Zn$_3$Mg$_3$S$_5$Se [P3m1, no. 156], neutral S vacancy ($\mathrm{V_{S}}$) (site 3 of 5), 36 atoms/cell; DFT (r2SCAN); avg. 1NN radial relaxation around the defect (+ outward, − inward) -0.223 Å; largest atomic shift in the host crystal 0.267 Å
C15 Co$_2$Ti [Fd$\bar{3}$m, no. 227], neutral antisite Co on the Ti sublattice ($\mathrm{Co_{Ti}}$), 24 atoms/cell; DFT (r2SCAN); avg. 1NN radial relaxation around the defect (+ outward, − inward) -0.045 Å; largest atomic shift in the host crystal 0.176 Å